First-principles data

formula & case & functional & remark & result \\
\hline
clean (10$\bar{1}$0) facet of AlN & ordered monolayer of the phosphonic acid C2H7O3P (R-PO(OH)2 → RPO3H* + H*, R = ethyl, H* on a surface anion), 2-molecule cell, 4.32 molecules/nm² & rev-vdW-DF2 & protons moved, so the layer isn't quite the equation's product; the molecules pull a cation off the surface, and may etch it & mean number of bonds to the surface 3 per molecule; mean bond length from the molecule's O to the surface's Al 1.84 Å \\
bare wurtzite ZnO(10-10) & ordered monolayer of the thiol C12H10S (R-SH → RS* + H*, R = biphenyl-4-yl, H* on a surface anion), 2.39 molecules per nm², 2 per cell & rev-vdW-DF2 & - & mean number of bonds to the surface 1.5 per molecule; mean bond length from the molecule's S to the surface's Zn 2.36 Å \\